First-principles data

Q: What does HSE12s give for Ba2Rh5Ge4 (space group Fmmm)?
A: The DOS within ~0.4 eV of EF is 0.350 states/eV per atom.

Q: What does r2SCAN meta-GGA give for BaCo2P4 (space group I4/mmm)?
A: The calculated band gap Eg is 0.0 eV.

Task: estimate the rVV10 result for a sheet of Cu2MoSe4 (space group I-42m) (1 layer).
Answer: electron effective mass 1.15 m0

Q: What does r2SCAN meta-GGA give for In3Bi3Te5Se (space group Cm)?
A: The longitudinal sound speed in the polycrystalline material is 2.286 km s⁻¹, the transverse sound velocity vt of the polycrystalline aggregate is 1.261 km s⁻¹ and the Debye temperature from elastic constants is 128.3 K.

Q: What does r²SCAN+D3(BJ) give for a (10-10) slab of CaAg2Ga (space group R-3m) (6.5-Å-thick slab)?
A: The γ_surf is 1.1 J m-2.

Task: estimate the EAM (force field) result for AgCu2Al4 (space group R-3m).
Answer: c44 31.16 GPa, Voigt-Reuss-Hill Poisson ratio ν_VRH 0.343, longitudinal sound speed in the polycrystalline material 5.128 km s⁻¹, transverse sound velocity vt of the polycrystalline aggregate 2.505 km s⁻¹ and Debye temperature from elastic constants 335.9 K

Q: What does GGA-PBEsol give for Y_Rh^× in Y2RhSi2 (space group C2/m) (cell size N_atoms = 30)?
A: The DOS within ~0.4 eV of EF is 0.647 states/eV per atom.

Q: What does r2SCAN meta-GGA give for Se_Sb (next to 2 B) in In2BSb3 (space group I-4m2) (1/15 substitution) (remark: doubtful: a label or description may not fit the structure that was computed)?
A: The doped-site bond distance d_avg, averaged over the 2 nearest neighbours is 2.388 Å.

Q: What does r²SCAN+rVV10 give for Zr2TiSe3Te3 (space group Cm)?
A: The average nearest-neighbor distance around Zr (CN = 8) is 3.009 Å.

Task: estimate the r²SCAN+D3(BJ)-ATM result for V_Zn^× in Cu4ZnAl3 (space group Pmma) (cell size N_atoms = 32).
Answer: DOS within ~0.4 eV of EF 0.195 states/eV per atom

Q: What does r2SCAN meta-GGA give for H_i^× in ScCoP (space group Pnma) (cell size N_atoms = 24)?
A: The maximum host-atom displacement Δr_max is 0.096 Å.

Q: What does HSE06 hybrid DFT give for the (100) surface of Mg2HgZn2Te5 (space group Imm2) (8.9 Å film)?
A: The mean NN distance is 2.668 Å, the slab thickness between the outermost nuclei is 7.189 Å and the minimum interatomic distance is 2.597 Å.